[r2SCAN+rVV10] charge-compensated Y/Ge co-doped polar orthorhombic ZrO2 (Pca2_1) with Y on 6.25% and Ge on 3.12% of cation sites and vacancies on 1.56% of O sites, stress-free, one quasi-random Zr29Y2GeO63 cell, lowest unconstrained path found for polarization reversal in 32 formula units (remark: not checked against measurements): switching barrier Eb = 26.4 meV per formula unit
[DFT-LDA] wurtzite AlN doped with 16.7% Lu on the cation sites, (0001) film at +3% biaxial strain, one quasi-random Al40Lu8N48 cell, lowest unconstrained path found for polarization reversal in 48 formula units (remark: not checked against measurements): switching barrier Eb = 60.9 meV per formula unit